{"compound": "pristine rhodium (111) substrate", "system": "C atom (bonded to 3 C and Ru) of intact adsorbed Ru(EtCp)2, surface coverage 1.01 nm⁻²", "method": "PBEsol ΔSCF on r2SCAN+rVV10 geometries", "remark": "its lab check passed, but had no case like this; partly dissociated, with a bond stretched by over 18%; a charge-transfer final state, so the main line may lie higher", "C 1s binding energy (referenced to the Fermi level, calibrated to one measured line) [eV]": 284.79}
{"compound": "reaction Al(CH3CH(CH2)CH3)I2* → Al(CH3CH(CH2)CH3)I* + I* on Al/Cu-terminated θ-CuAl2(101)", "method": "RPBE//rev-vdW-DF2", "activation energy from the adsorbed reactant [eV]": 0.01, "apparent activation barrier, referenced to the gas-phase reactant [eV]": -0.65}
{"compound": "reactant adduct in the vapor-phase ligand-exchange step TaH₂F₃ + SiH₄ → TaH₃F₂ + SiH₃F", "system": "singlet spin state", "method": "ωB97X-D3(BJ)", "Ta–F separation for the bond that undergoes scission in the reaction [angstrom]": 1.88, "Ta–F Mayer BO (bond cleaved in the reaction)": 1.06, "Si–H separation for the bond that undergoes scission in the reaction [angstrom]": 1.54, "Si–H Mayer BO (bond cleaved in the reaction)": 0.65, "Ta–H distance (bond formed in the reaction) [angstrom]": 2.02, "Ta–H Mayer BO (bond made in the reaction)": 0.27}
{"compound": "XeF₂ on the bare GaAs(110) surface", "system": "coverage 0.74 per nm², reacted: split into Xe (unbound), F (on Ga) and F (on As), 2 Xe-F bonds opened", "method": "HSE06-D3//r2SCAN+rVV10", "remark": "the same calculation in r2SCAN+rVV10 missed its lab check", "adsorption energy of the reacted state relative to the gas-phase molecule (negative if exothermic) [eV]": -5.17}
{"compound": "HfSiO4", "space_group": "I41/amd", "system": "Ba on Si's site, with the pure elements as reservoirs", "method": "r2SCAN with HSE06 band edges", "remark": "not converged with the cell's size; not checked against measurements", "formation energy for EF in the middle of the band gap [eV]": 8.71, "equilibrium charge state for a mid-gap Fermi level [e]": -2}
{"compound": "reaction H2* → 2 H* on Si-terminated MnP-type RhSi(011) (axes b < a < c) precovered with 8.8 Cl per nm²", "system": "slab area 1.58 × 10⁻¹⁴ cm² per cell", "method": "RPBE//rev-vdW-DF2", "remark": "the reactant is unbound in this method, so this means little", "activation energy from the adsorbed reactant [eV]": 0.10}
{"compound": "amorphous In-Ga oxide (In:Ga = 3:1)", "system": "Ga atom (neighbours O at 1.82, 1.83, 1.88 and 1.94 Å; nearest metal In at 3.03 Å), defect-free, quenched sample 8", "method": "r²SCAN", "remark": "not checked against measurements; a learned potential made the glass", "Ga 1s XPS binding energy shift (initial-state approximation) referenced to the mean of all Ga sites in the defect-free film [eV]": 0.19}
{"compound": "amorphous Ga-Zn mixed oxide with a molar Ga-to-Zn ratio of 1:1", "system": "Ga atom (bonded to 4 O at 1.82 to 1.92 Å), pristine structure from quench run 5", "method": "r2SCAN with semicore states", "remark": "such values missed their lab check; a learned potential made the glass", "⁷¹Ga C_Q [MHz]": 14.0}